formula	symmetry	theory	vibrational free energy (50 K) [meV/atom]	vibrational free energy (100 K) [meV/atom]	vibrational free energy (200 K) [meV/atom]	vibrational free energy (298 K) [meV/atom]	vibrational free energy (600 K) [meV/atom]	vibrational free energy (1000 K) [meV/atom]
Cu2O(SeO3)	P2_13	r2SCAN meta-GGA	63	61	49	30	-65	-247